First-principles data

- Sc₃CAs (Cmcm): r²SCAN+SOC density of states within about 0.4 eV of the Fermi energy 0.664 states/eV per atom
- Fe₁₉AlSi₁₂ (Amm2): DFT-PBEsol density of states within about 0.4 eV of the Fermi energy 0.843 states/eV per atom, spin polarization near E_F -29.26 %, maximum local spin moment 1.773 Bohr magnetons
- Cu₂ScO₄ (I4₁/a): r²SCAN+D3(BJ) density of states within about 0.4 eV of the Fermi energy 0.255 states/eV per atom, spin polarization near E_F 89.46 %, maximum local spin moment 0.339 Bohr magnetons
- GaV₄SiN₂ (P6̄m2), In(V) (site 1 of 2), on 1 of 16 sublattice sites: r²SCAN-L density of states within about 0.4 eV of the Fermi energy 0.743 states/eV per atom
- Mo₅Ta₄ (I4/mmm), Hf(Ta), on 1 of 12 sublattice sites: DFT-r2SCAN density of states within about 0.4 eV of the Fermi energy 0.685 states/eV per atom
- ZnMnLa₂N (P4/mmm): DFT-r2SCAN density of states within about 0.4 eV of the Fermi energy 0.565 states/eV per atom, maximum local spin moment 3.135 Bohr magnetons
- SnCo₂Fe₄Si (P4̄m2): DFT-r2SCAN density of states within about 0.4 eV of the Fermi energy 0.634 states/eV per atom, spin polarization near E_F -37.68 %, maximum local spin moment 2.957 Bohr magnetons
- Zr₄O₄Te₃S (Cm): rev-vdW-DF2 density of states within about 0.4 eV of the Fermi energy 0.249 states/eV per atom, formation energy referenced to the P63mc phases of ZrOTe and ZrOS 25.15 meV atom⁻¹
- PtSnS₂Te₂ (P3m1), Cl(S) (site 1 of 2), on 1 of 8 sublattice sites: HSE06+D3(BJ) density of states within about 0.4 eV of the Fermi energy 0.293 states/eV per atom
- Sn₂Al₁₉Pt₂₈La₇ (P1̄), middle pair: DFT-PBEsol density of states within about 0.4 eV of the Fermi energy 0.318 states/eV per atom, pair interaction energy E_int (negative values indicate attraction) -0.042 eV
- C15 Co₂Nb, Pb(Nb), on 1 of 8 sublattice sites: WC density of states within about 0.4 eV of the Fermi energy 1.479 states/eV per atom
- Ba4BiTeO (P21/m), neutral Ba vacancy (14-fold site), 28-atom cell: DFT-HSE06 density of states within about 0.4 eV of the Fermi energy 0.448 states/eV per atom
- AgCo₂Sc₅ (Fmmm), neutral Sc(Co), 32-atom supercell: DFT-PBEsol density of states within about 0.4 eV of the Fermi energy 1.100 states/eV per atom
- TiNi2Cu (Pmmn), Zr substituting for Ti, 1 in 8: HISS density of states within about 0.4 eV of the Fermi energy 0.346 states/eV per atom
- AlZn₄Au₃Ba₂ (P4̄m2), neutral V(Al), 40-atom supercell: DFT-HSE06 density of states within about 0.4 eV of the Fermi energy 0.430 states/eV per atom
- PdBaSb₂ (P2₁/m), neutral Bᵢ, 32-atom supercell: DFT-r2SCAN density of states within about 0.4 eV of the Fermi energy 0.376 states/eV per atom